Within PBE+D3, a (11-20)-oriented surface of indium gallium aluminum nitride InGaAlN3 (P3m1) (6.6 Å thick film) is found to have an electron affinity (EA) of 4.32 eV.
Within PBE, a (1 0 0)-oriented surface of lithium tetraselenophosphate (Li3PSe4) (I-42m) (6.0 Å thick film) is found to have a surface energy per unit area of 0.33 J m⁻².
A neutral Y-on-Ga antisite (site 2 of 2) in GaY2N3 (P3m1) (36-atom cell, from the pure elements) was studied in PBEsol, where its defect formation energy equals -3.71 eV.
Within PBE, neutral antisite hafnium on the silicon sublattice (Hf_Si) (site 2 of 2) in Hf1 O8 Si2 Zr1 (I-4) (periodic cell with 24 atoms) is found to have a mean outward NN displacement Δr around the defect of 0.271 angstrom and a max. displacement of host atoms of 0.276 angstrom.
A (1 0 0)-oriented surface of palladium nickel germanide PdNiGe (P4/nmm) (5.4 Å thick film) was studied in r²SCAN, where its work function Φ equals 4.64 eV.
C1 Hf2 N2 Zr1 (Pm) was studied in optB88-vdW (remark: doubtful: it includes the strain energy of another functional's geometry), where its ΔH_mix relative to Hf3CN2 (P21/m) and Zr3CN2 (P21/m) equals 2.098 meV atom⁻¹.
Within PBE, intermetallic Fe2CoNi (Pmmm) is found to have a V/N of 11.3 Å³/atom.
sodium orthotitanate (Na4TiO4) (P-1) was studied in SevenNet-0 (machine-learned potential), where its V/N equals 14.5 Å³/atom.
Within PBEsol, the scandium yttrium oxide ScYO3 (C2/m) is found to have an E_f of -3.56 eV per atom.
Within PBEsol, tantalum at the molybdenum position (Ta_Mo) in intermetallic MoRu2Al (Fm-3m) (site fraction 1/8) is found to have a substitutional energy of -1.67 eV.
A (10-10)-oriented film of intermetallic Sc2Pb (approximately 9 Å thick, with Hf on the outermost Sc sites) was studied in PBEsol, where its DOS near E_F (about ±0.2 eV) equals 1.593 states/eV per atom.
Within PBE, nitrogen at the oxygen position (N_O) (site 1 of 3) in magnesium cobalt oxide Mg4CoO5 (R-3m) (dopant: N, 20%) (remark: doubtful: the average over energy may be far from the value at the Fermi level itself, and can even change the other way) is found to have a DOS near E_F (about ±0.4 eV) of 0.016 states/eV per atom.
A (1 1 1)-oriented surface of cuprite copper(I) oxide (7.3 Å thick film) was studied in PBEsol, where its nearest-neighbor distance averaged over all atoms equals 1.830 angstrom, its extent of the slab's atomic coordinates along the surface normal equals 6.185 angstrom and its shortest interatomic distance equals 1.813 angstrom.
The (010) surface of In2AlP3 (Imm2) (6.1 Å film) was studied in PBE+D3(BJ) (remark: doubtful: it includes the strain energy of another functional's geometry), where its surface energy per unit area equals 0.94 J m⁻².
Al1 B2 Ga2 P5 (R3m) was studied in PET-OMat-S (machine-learned potential), where its c44 equals 54.09 GPa, its polycrystalline Poisson's ratio ν (Hill average) equals 0.243, its hardness (Vickers, empirical estimate) equals 9.245 GPa, its longitudinal acoustic velocity (polycrystalline average) equals 7.343 km s⁻¹, its polycrystalline transverse sound velocity equals 4.280 km s⁻¹ and its Debye temperature from elastic wave velocities equals 549.3 K.
A neutral missing magnesium atom (V_Mg) in magnesium aluminum niobium oxide Mg4AlNbO8 (I-4) (relative to the pure elements, supercell of 28 atoms) was studied in PBEsol (remark: doubtful: it includes the strain energy of another functional's geometry), where its defect formation energy equals 8.21 eV.